Ga₆P₄SbAs (C222, no. 21); HSE06; mean atomic volume 22 Å³ per atom
C₄H₂₀Cl₆Ir₂O₆ (P1̄, no. 2), ε_biax = +0.8% in the (001) plane; SevenNet-0+D3(BJ) (machine-learned potential); mean atomic volume 11 Å³ per atom